Simulation summary

- perovskite-structured YAlO3, cell and ions fully relaxed at 0 GPa, Pnma: r2SCAN+rVV10 (remark: not checked against measurements) mean bond length of Y 2.368 Å, effective coordination number of Y 7.5, mean bond length of Al 1.902 Å, effective coordination number of Al 6